DFT results

HSE06 on r2SCAN geometries predicts that an O atom (bonded to 2 Ga and 1 Zn at 1.81 to 2.04 Å) in a-InGaZnO4 (low density, 4.75 g/cc) (pristine structure from quench run 4) (remark: such values missed their lab check; a learned potential made the glass; the sign means little, as η is near 1) has a C_Q (e²qQ/h) of ¹⁷O of -3.41 MHz.

detailed balance with unit sticking on optB88-vdW//rev-vdW-DF2 gives AlI3/NiAl(110) with mixed Al/Ni termination (remark: the same calculation in rev-vdW-DF2 missed its lab check on binding energies) a desorption rate constant at 200 °C, log10(k/s⁻¹) of -4.2, a desorption rate constant at 300 °C, log10(k/s⁻¹) of -0.6 and a desorption rate constant at 400 °C, log10(k/s⁻¹) of 1.9.

r2SCAN+rVV10//rev-vdW-DF2 predicts that cyclo[CH2CH2CH2CH2CH2] adsorbed on Mo/N-terminated β-Mo2N(001) (remark: the same calculation in rev-vdW-DF2 missed its lab check) has an energy of adsorption (negative = exothermic) of -0.76 eV and a formation energy referenced to gas-phase CH4 and H2 of 3.17 eV.

transition-state theory on r2SCAN+rVV10 gives MoO2Cl2 adsorbed on a full inhibitor layer of 2,2,6,6-tetramethyl-3,5-heptanedione (enol) (bound by Hthd + OH* → C11H19O2* + H2O; 1.4 per nm²), less one molecule per cell, on amorphous SiO2 with 4.1 OH per nm² (1.45 nm² cell) (remark: not checked against measurements; one patch of a glass that a learned potential made; the slab has a lower form; with estimated vibrations) an Arrhenius activation energy of molecular desorption at 400 °C of 0.97 eV, a log10(A_des / s⁻¹) for molecular desorption at 400 °C of 17.9, a decadic logarithm of the molecular desorption rate constant in s⁻¹ at 250 °C of 8.5, a decadic logarithm of the molecular desorption rate constant in s⁻¹ at 400 °C of 10.6 and a decadic logarithm of the molecular desorption rate constant in s⁻¹ at 550 °C of 11.9.